Calculated properties

HSE06 hybrid DFT gives alpha-CaZn2(PO4)2 a computed E_gap of 5.89 eV. HSE06 hybrid DFT gives Mg3GeO5 in P63mc a computed E_gap of 3.00 eV. r2SCAN+rVV10 predicts that CuGa3As2Se2 in P-4m2 has a computed E_gap of 0.31 eV. r2SCAN+U predicts that Li3Mn3Ti2O10 in P-1 has a computed E_gap of 2.14 eV. HSE06 hybrid DFT gives Sr2MnMoO6 in I4/mmm a computed E_gap of 0.27 eV. In experiments on CaSb2O6 (P-31m), the band gap is 3.6 eV (layered structure). HSE06 hybrid DFT gives PbSb2O6-type CaSb2O6 in P-31m a computed E_gap of 4.78 eV. HSE06 hybrid DFT predicts that Cu2MgGeTe4 in I-42m has a computed E_gap of 0.87 eV. r2SCAN+rVV10 gives Li5Sr2Al5 in Pmmm a computed E_gap of 0.00 eV. Experiment gives CuAlS2 (I-42d) a band gap of 3.45 eV. r2SCAN meta-GGA gives chalcopyrite CuAlS2 in I-42d a computed E_gap of 2.28 eV. As measured, ZnTe (F-43m) has a band gap of 2.26 eV (cubic, 300 K). PBE0 predicts that ZnTe in F-43m has a computed E_gap of 2.78 eV. Experiment gives RuO2 (phase not stated) a band gap of 0 eV (metallic, no gap). r2SCAN meta-GGA predicts that RuO2 in I41/amd has a computed E_gap of 0.00 eV. r2SCAN0 predicts that La2Si3O9 in P63/m has a computed E_gap of 7.19 eV.